Within r2SCAN ΔSCF on r2SCAN+rVV10 geometries, an N atom (in C2H6N; bonded to 2 C, and to Sn of the surface) of reacted HfCp(NMe2)3 (split into C9H17HfN2 (on O) and C2H6N (on Sn)) on bare rutile SnO2(110) (coverage 0.78 per nm²) (remark: not checked against measurements; other products may be lower) is found to have a core-level N 1s binding-energy shift relative to N bonded to 2 C and Hf in gaseous HfCp(NMe2)3, a mean over 3 such atoms of 0.73 eV, a ΔE_IS(N 1s) relative to N bonded to 2 C and Hf in gaseous HfCp(NMe2)3, averaged over 3 such atoms of 2.02 eV and a ΔBE_FS(N 1s) vs. N bonded to 2 C and Hf in gas-phase CpHf(NMe2)3, averaged over 3 such atoms of -1.29 eV.
Within HSE06 ΔSCF on r2SCAN+rVV10 geometries, an N atom (in C4H11N; bonded to 2 H and C, and to Si of the surface; donating 2 H bonds to Cl) of reacted tBuNH2 (bonded to the surface, from which Cl came loose) on Si(100)-(2×1) with two Cl atoms per dimer, one at each end (adsorbate coverage of 0.85 per nm²) (remark: not checked against measurements; other products may be lower) is found to have a core-level N 1s binding-energy shift (relative to N bonded to 2 H and C in gaseous tBuNH2) of 1.54 eV.
An N atom (in C6H18N3Ti; bonded to 2 C and Ti, and to Cu of the surface) of the adsorbed product of the step Ti(NMe2)4 → Ti(NMe2)3* + NMe2* on clean Cu(100) (adsorbate coverage of 0.99 per nm²) was studied in PBEsol ΔSCF on r2SCAN+rVV10 geometries (remark: not checked against measurements; the product may have lower forms), where its N 1s binding energy shift with respect to N bound to 2 C and one Ti in gas-phase TDMAT (work function of the adsorbate-free surface added) equals 0.32 eV.
Within r2SCAN ΔSCF on r2SCAN+rVV10 geometries, an N atom (in C16H41N4Ta; bonded to 2 C and Ta) of reacted Ta(NtBu)(NEt2)3 (turned into C16H41N4Ta (with H2 from the slab, on O)) on amorphous Al2O3 with 7.2 OH per nm² (coverage 0.45 per nm²) (remark: not checked against measurements; one small patch, and a learned potential made the glass; the surface is metastable, as it has a lower form; other products may be lower) is found to have a ΔBE(N 1s) relative to N coordinated to 2 C and one Ta in gaseous Ta(NtBu)(NEt2)3 of 0.74 eV, an initial-state part of the N 1s shift (relative to N bonded to 2 C and Ta in gaseous Ta(NtBu)(NEt2)3) of 1.39 eV and a final-state (screening) part of the N 1s shift (relative to N bonded to 2 C and Ta in gaseous Ta(NtBu)(NEt2)3) of -0.65 eV.
Within HSE06 ΔSCF on r2SCAN geometries, a Be_{Al}-Ga_{Al} pair in wurtzite aluminum nitride (charge -1, atom: N with 1 Be at 1.82 Å, 2 Al at 1.86 Å and 1 Ga at 1.93 Å, 1.8 Å from the defect) (remark: such values missed their lab check) is found to have an E_B(N 1s) − E_B(N 1s, perfect crystal) of -0.86 eV.
An N atom (bonded to 2 C and Si) of intact adsorbed SiH2(NMe2)2 on clean Mo(110) (adsorbate coverage of 0.89 per nm²) was studied in r2SCAN ΔSCF on r2SCAN+rVV10 geometries (remark: not checked against measurements), where its core-level N 1s binding-energy shift (relative to N bonded to 2 C and Si in gaseous SiH2(NMe2)2, after adding the adsorbate-free surface's work function) equals -0.95 eV, its initial-state part of the N 1s shift (relative to N bonded to 2 C and Si in gaseous SiH2(NMe2)2, after adding the adsorbate-free surface's work function) equals 1.28 eV and its final-state (screening) part of the N 1s shift (relative to N bonded to 2 C and Si in gaseous SiH2(NMe2)2, after adding the adsorbate-free surface's work function) equals -2.23 eV.
An N atom (bonded to 2 C and Si, and to Si of the surface; N-C 1.49 to 1.51 Å, N-Si 2.13 Å, N-surface Si 1.81 Å) of intact adsorbed SiH2(NEt2)2 on bare (0001) face of beta-Si3N4 (adsorbate coverage of 0.67 per nm²) was studied in HSE06 ΔSCF on r2SCAN+rVV10 geometries (remark: not checked against measurements; the surface is metastable, as it has a lower form; partly dissociated, with a bond stretched by over 18%; at best metastable, as a reacted form is lower), where its core-level N 1s binding-energy shift relative to N bonded to 2 C and Si in gaseous SiH2(NEt2)2 equals 1.17 eV.
Within PBEsol ΔSCF on r2SCAN+rVV10 geometries, an N atom (in C8H19N2Ta; bonded to C and Ta) of the adsorbed product of the step O-H* + O-Ta(NtBu)(NEt2)2* → (O)2Ta(NtBu)(NEt2)* + HNEt2 (earlier: Ta(NtBu)(NEt2)3 binds at O-H and loses NEt2 as HNEt2) on amorphous InGaZnO4 surface with OH at an areal density of 6.9 nm⁻² (adsorbate coverage of 0.86 per nm²) (remark: not checked against measurements; one small patch, and a learned potential made the glass; the surface is metastable, as it has a lower form; the product may have lower forms) is found to have a core-level N 1s binding-energy shift (relative to N bonded to C and Ta in gaseous Ta(NtBu)(NEt2)3) of -0.81 eV.